Relaxed structures from a DFT study of Pt(MeCp)Me3 adsorbed on Si(100)-(2×1), with one H on each dimer atom

They can include metastable forms and reference structures, such as a clean host or a free molecule. Learned potentials proposed many of the starting structures, and made any amorphous part.

A slab (C9H40PtSi56), relaxed in r2SCAN+rVV10 with the first 32 atoms held:
106
Lattice="10.8715 0 0 0 10.8715 0 0 0 31" pbc="T T F"
H 0.806 0.806 5.006
H 6.239 0.804 5
H 1.912 1.912 5.006
H 7.35 1.914 5
H 3.524 3.524 5.006
H 8.957 3.522 5
H 4.63 4.63 5.006
H 10.068 4.632 5
H 0.804 6.239 5
H 6.242 6.242 5.006
H 7.348 7.348 5.006
H 1.914 7.35 5
H 3.522 8.957 5
H 8.959 8.959 5.006
H 4.632 10.068 5
H 10.066 10.066 5.006
Si 0 0 5.928
Si 5.436 0 5.928
Si 2.718 2.718 5.928
Si 8.154 2.718 5.928
Si 0 5.436 5.928
Si 5.436 5.436 5.928
Si 2.718 8.154 5.928
Si 8.154 8.154 5.928
Si 4.077 1.359 7.287
Si 9.513 1.359 7.287
Si 1.359 4.077 7.287
Si 6.795 4.077 7.287
Si 4.077 6.795 7.287
Si 9.513 6.795 7.287
Si 1.359 9.513 7.287
Si 6.795 9.513 7.287
Si 8.13 0.025 8.644
Si 5.459 2.696 8.643
Si 10.847 2.742 8.644
Si 8.176 5.412 8.643
Si 2.696 5.459 8.645
Si 0.024 8.131 8.643
Si 5.412 8.177 8.644
Si 2.741 10.849 8.643
Si 1.359 1.36 9.916
Si 4.08 4.079 9.919
Si 6.793 6.792 9.917
Si 9.513 9.514 9.916
Si 6.794 1.362 10.086
Si 9.51 4.077 10.084
Si 1.359 6.797 10.084
Si 4.076 9.514 10.083
Si 0.001 0.002 11.232
Si 2.72 2.718 11.229
Si 5.439 5.434 11.24
Si 8.153 8.152 11.227
Si 5.434 0.003 11.484
Si 8.15 2.722 11.49
Si 10.869 5.438 11.481
Si 2.719 8.156 11.486
Si 9.588 1.284 12.723
Si 4 1.44 12.727
Si 1.436 4.004 12.715
Si 6.718 4.155 12.742
Si 4.154 6.722 12.727
Si 9.433 6.871 12.722
Si 6.869 9.435 12.715
Si 1.284 9.592 12.726
Si 2.211 0.511 13.946
Si 0.509 2.216 13.932
Si 3.219 4.933 13.941
Si 5.943 7.652 13.945
Si 10.364 8.659 13.938
Si 8.659 10.359 13.929
Si 4.919 3.23 13.95
Si 7.647 5.951 13.952
H 2.583 0.139 15.345
H 0.133 2.605 15.321
H 5.27 2.855 15.349
H 2.833 5.308 15.335
H 8.032 5.592 15.348
H 5.568 8.04 15.338
H 10.735 8.286 15.336
H 8.283 10.726 15.322
H 8.308 2.373 15.672
H 6.471 0.672 16.337
H 10.643 0.259 16.475
C 8.23 2.834 16.661
H 7.299 3.399 16.711
H 9.07 3.518 16.807
C 6.432 0.855 17.413
H 8.893 9.341 17.433
C 10.257 0.227 17.484
H 0.639 2.806 17.526
H 5.704 1.643 17.608
H 6.116 10.815 17.922
C 9.341 10.148 17.993
Pt 8.308 1.366 18.103
C 10.606 1.142 18.536
H 1.75 1.86 18.51
C 0.729 2.249 18.46
H 6.557 3.257 18.775
C 7.35 2.732 19.306
H 0.599 2.949 19.286
C 9.094 10.455 19.366
C 9.882 0.728 19.687
H 8.084 3.461 19.655
H 8.46 9.905 20.042
H 6.92 2.206 20.16
H 9.91 1.225 20.646
